With PBE, we obtain for BaSi [Cmcm, orthorhombic] (under 1 GPa pressure) a lowest optical phonon at the zone centre (negative if imaginary) of 74.90 cm⁻¹.
With PET-OMAD-S (machine-learned potential), we obtain for Li2AgIn [Fm-3m, cubic] a lowest optical phonon at the zone centre (negative if imaginary) of 84.75 cm⁻¹.
With PBEsol, we obtain for Li2NbBiO6 [R-3, rhombohedral] (-3% biaxial strain parallel to (11-20), zero out-of-plane strain) a lowest optical phonon at the zone centre (negative if imaginary) of 96.26 cm⁻¹.
With PBEsol, we obtain for PdP2 [C2/c] (+0.5% biaxial strain in the (001) plane) a lowest optical phonon at the zone centre (negative if imaginary) of 119.6 cm⁻¹.